Simulation summary

CoPdNi2Si4 (Pm, #6), (001)-plane biaxial strain: +1.5% / MS-B86bl / electronic DOS in a window of about ±0.2 eV centered on the Fermi energy: 0.258 states/eV per atom / strain energy: 5.246 meV per atom / average of the two in-plane principal stresses (tension taken as positive): 4.447 GPa